Computed values

complex of one oxygen vacancy and 2 hydrogen atoms near the interface of Al$_2$O$_3$ on GaN(0001), 0.8 Å into the amorphous Al2O3 from interface 1, the Ga face, (0001), of GaN against Al2O3 by HSE06 (remark: one site in one model; a lower structure may be missing; the passivant doesn't stay bonded at the defect; a nearby site is lower; a lower state of another sort isn't counted; includes a wider rearrangement of the stack; not checked against measurements) => binding energy (positive if bound) relative to 2 separate atoms of interstitial H 5.1 Å into the amorphous Al2O3 (Fermi level at the VBM of GaN) -3.45 eV